When SiMe3(NHSiMe3) adsorbed on α-cristobalite SiO2(101) with 4.9 Si-CH3 per nm² (undissociated, 0.61 molecules/nm²) is calculated with RPBE-D3//r2SCAN+rVV10 (remark: not checked against measurements), the E$_{ad}$ (negative values indicate attraction to the surface) is -0.58 eV.
We ran r2SCAN+rVV10 on HNEt2 adsorbed on bare Si(100), with buckled dimers (p(2×2)) (undissociated, 0.85 molecules/nm²) (remark: this method missed its lab check) and found that its E$_{ad}$ (negative values indicate attraction to the surface) is -2.03 eV.